TaMn₄Ru intermetallic (space group F4̄3m) by rVV10 → electronic DOS in a window of about ±0.2 eV centered on the Fermi energy 1.053 states/eV per atom
Ru₂Pt intermetallic (space group R32) by PBEsol → electronic DOS in a window of about ±0.2 eV centered on the Fermi energy 1.104 states/eV per atom, free-carrier plasma energy averaged over all directions 5.294 eV, basal-plane Drude plasma energy ħω_p 5.072 eV, Drude plasma energy ħω_p along the c axis 5.713 eV, ρ0λ averaged over transport directions 6.934 10⁻¹⁶ Ω m², resistivity–mean free path product in the basal plane 8.074 10⁻¹⁶ Ω m²